LiUBO5 (P21/c), neutral missing O atom (v(O)) (site 2 of 5), 32-atom cell, μ_i = μ_i(pure element)
functional: MACE-MPA-0 (machine-learned potential)
E_f: 3.7 eV